- ordered AlAs0.8Sb0.2 (Cm), Te substitutional on As (Te_As) (site 2 of 4), 1 of 20 replaced: LAK (remark: doubtful: it includes the strain energy of another functional's geometry) substitution energy 1.64 eV
- Na4CoO4 (P-1), Cl substituting for O (site 4 of 4), 1 in 16: HSE06 (remark: not the ground state) substitution energy -0.25 eV
- MgW2O6 (Pmn21), N substituting for O (site 1 of 4), 1 in 24: HSE06 substitution energy 2.23 eV
- Zr6N5 (C2/m), F substitutional on N (F_N) (site 1 of 3), 1 of 15 replaced: HSE06 substitution energy 0.83 eV